{"compound": "MgZn3O4", "space_group": "P3m1", "system": "+1.2% biaxial strain in the (0001) plane", "method": "rigid-ion Morse (force field)", "energy relative to the unstrained cell [meV/atom]": 1.647, "mean in-plane stress, positive in tension [GPa]": 1.823}
{"compound": "TiGeO4", "space_group": "Cmmm, No. 65", "system": "(100) biaxial strain, ε = -1%", "method": "PW91", "energy relative to the unstrained cell [meV/atom]": 4.117, "mean in-plane stress, positive in tension [GPa]": -6.038}
{"compound": "Al4P3As", "space_group": "R3m, No. 160", "system": "applied [1-100]–[0001] shear of +4.5%", "method": "MACE-MPA-0 (machine-learned potential)", "energy relative to the unstrained cell [meV/atom]": 5.092, "shear stress [GPa]": 1.709}
{"compound": "TiNbCo4", "space_group": "F-43m, No. 216", "system": "(111) biaxial strain, ε = +1.2%", "method": "MACE-MPA-0 (machine-learned potential)", "energy relative to the unstrained cell [meV/atom]": 3.287, "mean in-plane stress, positive in tension [GPa]": 3.409}
{"compound": "InAlN2", "space_group": "P3m1, No. 156", "system": "(0001) biaxial strain, ε = +1%", "method": "PET-OMat-S (machine-learned potential)", "energy relative to the unstrained cell [meV/atom]": 2.473, "mean in-plane stress, positive in tension [GPa]": 2.950}
{"compound": "HfZrCN", "space_group": "P-6m2, No. 187", "system": "ε_biax = -3% in the (0001) plane, all other strains zero", "method": "MACE-MPA-0 (machine-learned potential)", "energy relative to the unstrained cell [meV/atom]": 45.17, "mean in-plane stress, positive in tension [GPa]": -20.38}
{"compound": "CaCdZn", "space_group": "Ima2", "system": "+3% biaxial strain in the (001) plane, other dimensions held", "method": "GGA-PBE", "remark": "doubtful", "energy relative to the unstrained cell [meV/atom]": 11.51}
{"compound": "Lu2AsPO8", "space_group": "I-4m2, No. 119", "system": "ε_biax = +1.6% in the (100) plane, all other strains zero", "method": "GGA-PBEsol", "remark": "doubtful", "energy relative to the unstrained cell [meV/atom]": 7.097}
{"compound": "Hf2ZrTiO8", "space_group": "Pm, No. 6", "system": "(001) biaxial strain, ε = -0.8%", "method": "PET-MAD-S 1.6 (machine-learned potential)", "energy relative to the unstrained cell [meV/atom]": 1.122, "mean in-plane stress, positive in tension [GPa]": -2.022}
{"compound": "zinc-blende AlP", "space_group": "F-43m, No. 216", "system": "+0.8% axial strain in the [110] direction", "method": "GFN1-xTB (tight binding)", "energy relative to the unstrained cell [meV/atom]": 0.422, "uniaxial stress, positive in tension [GPa]": 0.760}
{"compound": "CuGaW2O8", "space_group": "P2, No. 3", "system": "-2.4% axial strain in the [001] direction", "method": "r2SCAN+D3(BJ)", "energy relative to the unstrained cell [meV/atom]": 4.561, "uniaxial stress, positive in tension [GPa]": -5.670}
{"compound": "ZrTiN2", "space_group": "P4/mmm, No. 123", "system": "ε = -1.5% along [001], all other strain components zero", "method": "MACE-MPA-0 (machine-learned potential)", "energy relative to the unstrained cell [meV/atom]": 3.952, "uniaxial stress, positive in tension [GPa]": -7.842}
{"compound": "ScGe2NbO6", "space_group": "Amm2, No. 38", "system": "ε_biax = -3% in the (001) plane, all other strains zero", "method": "GGA-PBE", "energy relative to the unstrained cell [meV/atom]": 20.93, "mean in-plane stress, positive in tension [GPa]": -8.165}
{"compound": "InGaN2", "space_group": "P3m1, No. 156", "system": "applied [0001]–[1-100] shear of +1.2%", "method": "GFN1-xTB (tight binding)", "energy relative to the unstrained cell [meV/atom]": 0.213, "shear stress [GPa]": 0.379}
{"compound": "Cs2HfI6", "space_group": "Fm-3m", "system": "+2% biaxial strain in the (110) plane", "method": "r²SCAN", "energy relative to the unstrained cell [meV/atom]": 2.219, "mean in-plane stress, positive in tension [GPa]": 0.371}
{"compound": "Ca6N2SbAs", "space_group": "Fm-3m", "system": "+2.4% biaxial strain in the (110) plane, other dimensions held", "method": "GGA-PBE", "energy relative to the unstrained cell [meV/atom]": 11.15, "mean in-plane stress, positive in tension [GPa]": 3.234}
{"compound": "CrTiCN", "space_group": "Cm, No. 8", "system": "ε_biax = +2.4% in the (001) plane, all other strains zero", "method": "MACE-MPA-0 (machine-learned potential)", "energy relative to the unstrained cell [meV/atom]": 14.98, "mean in-plane stress, positive in tension [GPa]": 10.96}
{"compound": "MgZnO2", "space_group": "P-4m2, No. 115", "system": "ε_biax = +2.4% in the (100) plane, all other strains zero", "method": "DFT-LDA", "energy relative to the unstrained cell [meV/atom]": 12.75, "mean in-plane stress, positive in tension [GPa]": 6.970}
{"compound": "Al2Se3", "space_group": "R3, No. 146", "system": "(0001) biaxial strain, ε = +0.75%", "method": "SevenNet-0 (machine-learned potential)", "energy relative to the unstrained cell [meV/atom]": 0.545, "mean in-plane stress, positive in tension [GPa]": 0.450}
{"compound": "HfZrTiSe6", "system": "2D slab, strained +0.75% along both in-plane axes", "method": "CHGNet 0.3.0 (machine-learned potential)", "energy relative to the unstrained cell [meV/atom]": 0.523, "mean in-plane stress, positive in tension [N/m]": 0.273}
{"compound": "LuSbPNF2", "space_group": "Pm", "system": "+2.4% biaxial strain in the (010) plane, other dimensions held", "method": "PET-OMat-S (machine-learned potential)", "energy relative to the unstrained cell [meV/atom]": 8.685, "mean in-plane stress, positive in tension [GPa]": 2.951}
{"compound": "Ni2Al5", "space_group": "I4/mmm, No. 139", "system": "-1.2% axial strain in the [110] direction", "method": "GGA-PBEsol", "remark": "doubtful", "energy relative to the unstrained cell [meV/atom]": 0.664}
{"compound": "Mg8S7Se", "space_group": "P3m1", "system": "-0.5% uniaxial strain along [0001]", "method": "PET-OMat-S (machine-learned potential)", "energy relative to the unstrained cell [meV/atom]": 0.128, "uniaxial stress, positive in tension [GPa]": -0.339}
{"compound": "SnGe", "space_group": "P63mc, No. 186", "system": "+1.6% axial strain in the [11-20] direction", "method": "GGA-PBE", "energy relative to the unstrained cell [meV/atom]": 1.812, "uniaxial stress, positive in tension [GPa]": 1.223}